Task: estimate the PBE0-D3(BJ) result for the gas-phase reaction TiHBr3 → TiBr2 + HBr (remark: not checked against measurements; the saddle lies below the separated products; the functionals disagree widely; the products need a change of spin).
Answer: ΔH^‡(298 K), single step 199.2 kJ/mol and single-step entropy of activation, ΔS‡, at 298 K and 1 bar 26 J/(mol K)

Q: What does r²SCAN-D4//PBE0-D3(BJ) give for the gas-phase reaction AlCl2(NHiPr) → AlHCl2 + HN=CMe2 (remark: not checked against measurements; the saddle lies below the separated products)?
A: The ΔH^‡(298 K), single step is 110.9 kJ/mol.

Q: What does PW6B95-D3(BJ)//ωB97X-D3(BJ) give for the ligand redistribution AlCl3(g) + SiH(CH3)3(g) → AlHCl2(g) + SiCl(CH3)3(g) (remark: not checked against measurements)?
A: The activation enthalpy at 298 K relative to the separated reactants on the singlet surface is 32.5 kJ/mol.

Task: estimate the CCSD(T)//PBE0-D3(BJ) result for the gas-phase reaction Si(OMe)3(OEt) → Si(OH)(OMe)3 + C2H4 (remark: not checked against measurements).
Answer: ΔH^‡(298 K), single step 265.3 kJ/mol

Task: estimate the ωB97M-V//ωB97X-D3(BJ) result for the gas-phase protolysis Mo(CH2CHCH2)Cp(CO)2 + HCl → Mo(CH2CHCH2)Cl(CO)2 + CpH (remark: this method missed its lab check on activation energies).
Answer: activation enthalpy at 298 K relative to the separated reactants on the singlet surface 128.2 kJ/mol

Q: What does CCSD(T)//PBE0-D3(BJ) give for the gas-phase reaction Si(CH3)3(OC(CH3)(CHC(CH3)(O))) → Si(CH2)(CH3)(OC(CH3)(CHC(CH3)(O))) + CH4 (remark: the same calculation in ωB97M-V missed its lab check on main-group barriers)?
A: The ΔH‡_298 (single step) is 314.4 kJ/mol.

Task: estimate the r²SCAN-D4//ωB97X-D3(BJ) result for the oxidative addition of NH3 to Ir(acac)(CO)2 to form IrH(acac)(NH2)(CO)2 in the gas phase (acac: acetylacetonate) (remark: the same calculation in ωB97M-V missed its lab check on activation energies).
Answer: activation enthalpy at 298 K relative to the separated reactants on the singlet surface 143.8 kJ/mol

Q: What does PBE0-D3(BJ)//ωB97X-D3(BJ) give for the gas-phase reaction Ru(EtCp)2 + Si(OH)(NH2)3 → Ru(OSi(NH2)3)(EtCp) + EtCpH (second reactant: a molecular model of a silanol on nitride; surface modeled: silicon nitride; EtCpH: 1-ethylcyclopentadiene) (remark: not checked against measurements; the saddle lies below the separated products; another of the model's groups binds in the highest saddle, which may lie too low; part of the path wasn't followed, so the barrier may be higher)?
A: The activation enthalpy at 298 K relative to the separated reactants on the singlet surface is 154.9 kJ/mol.

Q: What does ωB97M-V//PBE0-D3(BJ) give for the gas-phase reaction GaH3 + H2O → GaH2(OH) + H2 (remark: not checked against measurements; the barrier from the reactants' complex may be much higher)?
A: The single-step enthalpy barrier at 298 K from separated reactants is 47.1 kJ/mol, the single-step activation free energy from separated reactants at 298 K and 1 bar is 86 kJ/mol, the single-step activation free energy from separated reactants at 500 K and 1 bar is 112 kJ/mol and the single-step activation free energy from separated reactants at 700 K and 1 bar is 138 kJ/mol.

Q: What does ωB97M-V//PBE0-D3(BJ) give for the gas-phase reaction Mo(EtCp)2H2 + NH3 → Mo(EtCp)H2(NH2) + EtCpH (remark: not checked against measurements; the saddle lies below the separated products; the barrier from the reactants' complex may be much higher)?
A: The single-step enthalpy barrier at 298 K from separated reactants is 217.5 kJ/mol, the single-step activation free energy from separated reactants at 298 K and 1 bar is 263 kJ/mol, the single-step activation free energy from separated reactants at 500 K and 1 bar is 296 kJ/mol and the single-step activation free energy from separated reactants at 700 K and 1 bar is 327 kJ/mol.

Task: estimate the ωB97M(2)//PBE0-D3(BJ) result for the gas-phase reaction SiH3Et → SiH4 + C2H4 (remark: not checked against measurements).
Answer: ΔH^‡(298 K), single step 338.8 kJ/mol

Q: What does r²SCAN-D4//ωB97X-D3(BJ) give for WOF4 + SiH4 → W(SiH3)(OH)F4 (addition, gas phase) (remark: not checked against measurements)?
A: The activation enthalpy at 298 K relative to the separated reactants on the singlet surface is 190.3 kJ/mol.